DFT results

Within r2SCAN+rVV10 with HSE06 band edges, a Ti$_3$AlN(100) (Pm$\bar{3}$m)/Cu$_2$ZnSiTe$_4$(001) (I$\bar{4}$2m) stack (remark: this method failed a lab check: a barrier's change between two metals on one substrate) is found to have a Schottky barrier Φ$_n$ of 0.41 eV and a Schottky barrier Φ$_p$ of 0.46 eV.